Calculated properties

Formula, Space group, Theory, Poisson's ratio (Voigt–Reuss–Hill average), Polycrystalline longitudinal sound velocity [km s⁻¹], Shear sound speed (polycrystalline) [km s⁻¹], Elastic-constant Debye temperature TD [K], experimental value
Si, Pm-3m, r2SCAN, 0.370, 7.003, 3.184, 422.6, "Si (Fd-3m): longitudinal speed of sound = 8.43 km/s, Debye temperature = 630 K (approximate, rounded value); Si (cubic, Fd-3m): transverse speed of sound = 5.3 km/s; Si (phase not stated): Poisson's ratio = 0.22 (single crystal, listed for {111} silicon)"